harmonic transition-state theory on r2SCAN+rVV10//rev-vdW-DF2 predicts that F-precovered Mo(110) (10.7 × 10¹⁴ F cm⁻²): H2* → 2 H* (cell cross-section 1.12 nm^2) (remark: the same calculation in rev-vdW-DF2 missed its lab check on clean surfaces' barriers; the layer has a lower arrangement that the search missed; any barrier to entering the layer is left out) has a base-10 logarithm of the reaction probability per incident gas molecule at 300 °C, if not blocked by the layer of -0.6.
harmonic transition-state theory on rev-vdW-DF2 gives the reaction HCOOH* → HCO* + OH* on Rh(111) precovered with 1.3 hfac per nm² (1.57 nm² cell, hfac: hexafluoroacetylacetonate) (remark: this method missed its lab check on clean surfaces' barriers; the barrier may be too high, as the path starts above the reactants' lowest state; any barrier to entering the layer is left out) a base-10 logarithm of the reaction probability per incident gas molecule at 300 °C, if not blocked by the layer of -1.9.
harmonic transition-state theory on r2SCAN+rVV10//rev-vdW-DF2 predicts that the reaction HI* → H* + I* on Ru(0001) precovered with 1.9 (Cp) per nm² (cell cross-section 1.59 nm^2) (remark: the same calculation in rev-vdW-DF2 missed its lab check on clean surfaces' barriers; any barrier to entering the layer is left out) has a base-10 logarithm of the reaction probability per incident gas molecule at 300 °C, if not blocked by the layer of 0.0.
harmonic transition-state theory on RPBE//rev-vdW-DF2 gives the reaction Si2Cl6* → 2 SiCl3* on Co/Si-terminated CoSi(100) precovered with 2.6 acac per nm² (1.56 nm² cell, acac: acetylacetonate) (remark: a lower path, on which other bonds change too, may exist; may be too fast, as any rise to the separated fragments isn't counted) a base-10 logarithm of the reaction probability per incident gas molecule at 300 °C, if not blocked by the layer of -41.6.
harmonic transition-state theory on optB88-vdW//rev-vdW-DF2 predicts that the reaction Ti(N(CH3)2)4* → Ti(CH3NCH2)(N(CH3)2)3* + H* on Si-terminated C54-TiSi2(111) precovered with 8.8 Cl per nm² (cell cross-section 1.82 nm^2) (remark: the same calculation in rev-vdW-DF2 missed its lab check on clean surfaces' barriers; the layer has a lower arrangement that the search missed; the surface itself rearranges; the layer rearranges into a higher form than its reference, and a lower one may exist; may include a further rebuilding of the surface; may be too fast, as any rise to the separated fragments isn't counted) has a base-10 logarithm of the reaction probability per incident gas molecule at 300 °C, if not blocked by the layer of -13.5.
harmonic transition-state theory on rev-vdW-DF2 predicts that the reaction Ir(acac)3* → Ir(acac)2* + acac* on Ir(111) precovered with 3.7 CH3 per nm² (1.61 nm² cell, acac: acetylacetonate) (remark: this method missed its lab check on clean surfaces' barriers; any barrier to entering the layer is left out; DFT didn't follow the whole path; may be too fast, as any rise to the separated fragments isn't counted) has a base-10 logarithm of the reaction probability per incident gas molecule at 300 °C, if not blocked by the layer of -9.3.
harmonic transition-state theory on RPBE//rev-vdW-DF2 gives the reaction AlH(CH3)2* → Al(CH3)2* + H* on Al/Ir-terminated IrAl(110) precovered with 9.8 F per nm² (1.02 nm² cell) (remark: the layer has a lower arrangement that the search missed; the saddle has no imaginary mode on a rigid slab; the surface itself rearranges; the layer rearranges into a higher form than its reference, and a lower one may exist; the search may have missed a lower arrangement of the layer; may include a further rebuilding of the surface) a base-10 logarithm of the reaction probability per incident gas molecule at 300 °C, if not blocked by the layer of 0.0.
harmonic transition-state theory on rev-vdW-DF2 predicts that Si2H6* dissociation to SiH3SiH2* + H* on the Ni/Si termination of NiSi(111), EtCp-precovered at 1.9 nm⁻² (cell cross-section 1.54 nm^2) (remark: this method missed its lab check on clean surfaces' barriers; any barrier to entering the layer is left out) has a base-10 logarithm of the reaction probability per incident gas molecule at 300 °C, if not blocked by the layer of -0.5.
harmonic transition-state theory on optB88-vdW//rev-vdW-DF2 predicts that bond scission Rh(CH2CHCH2)(CO)2* → Rh(CO)2* + CH2CHCH2* on Si-terminated MnP-structure RhSi(011) (b < a < c) bearing 12.6 Si per nm² (cell cross-section 1.58 nm^2) (remark: the same calculation in rev-vdW-DF2 missed its lab check on clean surfaces' barriers; the search may have missed a lower arrangement of the layer; may be too fast, as any rise to the separated fragments isn't counted) has a log10 of the reactive sticking probability at 300 °C of 0.0.
harmonic transition-state theory on optB88-vdW//rev-vdW-DF2 predicts that the reaction NiCp(NO)* → Ni(Cp)* + NO* on Al/Ni-terminated NiAl(110) precovered with 10.7 H per nm² (cell cross-section 0.94 nm^2) (remark: the same calculation in rev-vdW-DF2 missed its lab check on clean surfaces' barriers; the barrier may be too high, as the path starts above the reactants' lowest state; the layer rearranges into a higher form than its reference, and a lower one may exist; may be too fast, as any rise to the separated fragments isn't counted) has a base-10 logarithm of the reaction probability per incident gas molecule at 300 °C, if not blocked by the layer of 0.0.
harmonic transition-state theory on optB88-vdW//rev-vdW-DF2 predicts that the reaction Al(C2H5)3* → Al(C2H5)2* + C2H5* on Al-terminated θ-CuAl2(001) precovered with 1.1 iPr-amd per nm² (1.83 nm² cell, iPr-amd: N,N'-diisopropylacetamidinate) (remark: the same calculation in rev-vdW-DF2 missed its lab check on clean surfaces' barriers; no saddle was found on the path; may be too fast, as any rise to the separated fragments isn't counted) has a base-10 logarithm of the reaction probability per incident gas molecule at 300 °C, if not blocked by the layer of 0.0.
harmonic transition-state theory on optB88-vdW//rev-vdW-DF2 gives the reaction H2* → 2 H* on Si-terminated TaSi2(10-12) precovered with 15.7 H per nm² (1.53 nm² cell) (remark: the same calculation in rev-vdW-DF2 missed its lab check on clean surfaces' barriers; the layer has a lower arrangement that the search missed; the surface itself rearranges; counts from the reactant's rearranged layer; the search may have missed a lower arrangement of the layer; DFT didn't follow the whole path) a base-10 logarithm of the reaction probability per incident gas molecule at 300 °C, if not blocked by the layer of -11.1.
harmonic transition-state theory on rev-vdW-DF2 predicts that SiHCl3* → SiCl3* + H* on I-precovered, Si-terminated NbSi2(10-12) (5.2 I/nm²) (cell cross-section 1.53 nm^2) (remark: this method missed its lab check on clean surfaces' barriers; may be too fast, as any rise to the separated fragments isn't counted) has a base-10 logarithm of the reaction probability per incident gas molecule at 300 °C, if not blocked by the layer of -7.0.